Calculations on ZrPtSb (Pnma, orthorhombic) with r²SCAN yield a mean Bader basin volume (Zr) of 15.1 Å³, a mean Bader basin volume (Pt) of 23.5 Å³ and a mean Bader basin volume (Sb) of 21.8 Å³.

Calculations on CeAgCl5 (C2/c) with r²SCAN+rVV10 yield a mean Bader basin volume (Ag) of 20.8 Å³, a mean Bader basin volume (Ce) of 17.8 Å³ and a mean Bader basin volume (Cl) of 31.0 Å³.